Simulation summary

(112̄0)-oriented RbLuOS surface in R3m, #160, t_film = 3.7 Å / HSE06@PBE / electron affinity 1.8 eV
PdAu2 in Cmcm, (001) surface, 4.1 Å film / DFT (PBE) (remark: doubtful) / density of states within about 0.2 eV of the Fermi level 0.596 states/eV per atom
LiMgFe₄O₈ in F4̄3m, #216 / MACE-MPA-0 (machine-learned potential) (remark: not the ground state) / volume 11 Å³/atom
(112̄0)-oriented ordered Mg₀.₅Zn₀.₅O surface in P3m1, #156, t_film = 9.8 Å / revPBE (remark: doubtful: it includes the strain energy of another functional's geometry) / surface energy 1.2 J/m2
CsRbAu₂Se₂ in Amm2, #38 / DFT (PBE) / energy of formation -0.8 eV/atom
Si₆C₅Sn in Pmm2, #25 / DFT (PBE) / density of states within about 0.4 eV of the Fermi level 0.107 states/eV per atom
(110)-oriented LaAlGe surface in I4₁md, #109, t_film = 7.7 Å / DFT (PBE) / surface energy 1.0 J/m2
orthorhombic GeS in Pnma / optB86b-vdW / calculated band gap 1.3 eV; vs expt.: band gap = 1.65 eV (orthorhombic, direct)
Cd4TeSSe2 in Cm / Stillinger-Weber (force field) / shear modulus (Hill average) 29.09 GPa / Young's modulus (Hill average) 73.50 GPa / highest zone-centre vibration of the computed cell 347.7 cm⁻¹ / energy of mixing from Cd2SSe and Cd2TeSe in the Cm structure 14.03 meV/atom / Poisson's ratio (Hill average) 0.264 / longitudinal speed of sound in a polycrystal 4.020 km/s
ullmannite-type PdSbS in P213, (001) surface, 9.4 Å film / r2SCAN meta-GGA / density of states within about 0.2 eV of the Fermi level 0.426 states/eV per atom
ScInAl₂O₆ in R3, #146, W replacing Sc, on 1 of 4 sublattice sites / DFT (PBE) / lattice constant a 5.169 Å / lattice constant c 13.46 Å / mean distance from the doped site to its 6 nearest neighbours 2.120 Å / change in volume per atom 0.734 %
(100)-oriented Sr₂ZrTiO₆ surface in I4/m, #87, t_film = 5.6 Å / DFT (PBE) / electron affinity 1.7 eV